Simulation summary

crystal	case	theory	off-center displacement of P [angstrom]
alpha-BeO	P$_\text{Be}$, charge +1	r2SCAN	0.15